DFT results

At the HSE06 level, a sheet of GeBiSbS4 shows an ionization energy of 6.28 eV. In the lab, W (Im-3m) shows a bulk modulus of 323 GPa (bcc). According to PBE, W (space group Im-3m) has a bulk modulus B0 of 307 GPa.